Computed values

Calculations on CuHoSi (space group No. 194) with HSE (remark: 4f levels left out) yield a calculated band gap of 0.00 eV.
Calculations on CrPd5S (space group P4/mmm) with r²SCAN yield a mean Bader basin volume (Cr) of 11.0 Å³, a mean Bader basin volume (Pd) of 16.3 Å³ and a mean Bader basin volume (S) of 13.8 Å³.